compound  space group  case  theory  remark  result  lab value
WOF2  I4/m  temperature: 300  DFT-HSE06  without scattering by spins  lattice thermal conductivity along the most conductive direction at room temperature from the Boltzmann transport equation with HSE06 16.69 W/(m K); mean phonon thermal conductivity κph at room temperature for isotopically pure material (Boltzmann transport, HSE06) 11.25 W/(m K); BTE-calculated a-axis lattice thermal conductivity κL at room temperature at the HSE06 level 8.47 W/(m K); b-axis lattice thermal conductivity at room temperature (HSE06, phonon BTE) 8.47 W/(m K); c-axis lattice thermal conductivity at room temperature from the Boltzmann transport equation with HSE06 16.69 W/(m K)  -
AlAsO₄ (aluminium arsenate)  I4̄, no. 82  -  DFT-r2SCAN  -  magnetic moment per atom 0.00 μB per atom  -
Pd5Au2O8  Immm  -  DFT-r2SCAN  -  magnetic moment per atom 0.00 μB per atom  -
SnSe (tin monoselenide)  P2₁/m, no. 11  (100) slab  DFT-r2SCAN  -  surface energy σ 0.07 J/m2  -
SmMg₃Bi  P4/nmm, no. 129  -  DFT-PBEsol  4f moments left out  magnetic moment per atom 0.00 μB per atom  -
YSnSe₃  Imm2, no. 44  -  DFT-r2SCAN  -  absolute reflectance anisotropy between polarizations at 555 nm 14 points  -
AgBi₈Cu₇O₈S₈  P4̄m2, no. 115  -  r2SCAN+rVV10  -  cell volume per atom 16.1 Å^3/atom  -
ε-iron(III) oxide  -  -  r2SCAN+U with independent particles and r2SCAN+U's gap, at long wavelengths  -  independent-particle birefringence Δn in the long-wavelength limit 0.042; independent-particle refractive index in the long-wavelength limit 2.43  Fe2O3 (haematite, R-3c): size of the birefringence 0.28 (at 589 nm); Fe2O3 (hematite, R-3c): refractive index 3.15
BiV3O9  C2221  -  r2SCAN, static, by perturbation theory  -  largest zero-frequency second-harmonic coefficient d for co-polarized fields 1.22 pm/V; static powder d_eff 0.89 pm/V  -
ordered Hf₂In₀.₅Ga₀.₅C  P6̄m2, no. 187  spin-orbit: if heavy  the Boltzmann equation for a metal (on r2SCAN's electron-phonon coupling, with PBEsol's spin-orbit correction)  -  intrinsic (phonon-limited) resistivity ρe-ph at room temperature (r²SCAN plus SOC correction, if any) 16.38 uOhm cm; r2SCAN electron-phonon resistivity at room temperature in the lowest-resistivity direction, including any SOC correction 11.49 uOhm cm; maximum-to-minimum directional resistivity ratio from r2SCAN with any spin-orbit coupling correction 9.50; conduction-electron mean free path at room temperature calculated with r2SCAN plus any correction for spin-orbit interaction 12.2 nm; r2SCAN Drude scattering time τ of electrons at room temperature, including any SOC correction 18.1 fs; electrical resistivity of a square nanowire 8 nm wide at room temperature (r2SCAN, with any SOC correction) 20.0 uOhm cm  -
Ni₃V₂O₈ (nickel orthovanadate)  Cmce, no. 64  -  r2SCAN+U with the gap of HSE06, with independent particles  -  imaginary part of the film's refractive index at 193 nm 1.33; refractive index n of the film at 193 nm 2.29  -
stannite Cu₂CdSiTe₄  -  temperature: 300  Boltzmann equation in r2SCAN  -  r2SCAN BTE lattice thermal conductivity at room temperature, averaged over x, y and z 4.94 W/(m K); lattice thermal conductivity along the least conductive direction at room temperature (BTE, r2SCAN) 4.27 W/(m K); highest-to-lowest directional ratio of lattice thermal conductivity κl at room temperature obtained by solving the BTE with r2SCAN force constants 1.24; ⟨Γ/ω⟩ (phonon BTE, r2SCAN, 300 K) 1.48 %; wave-like tunneling fraction of the lattice thermal conductivity at room temperature from the Boltzmann transport equation with r2SCAN 1.94 %  -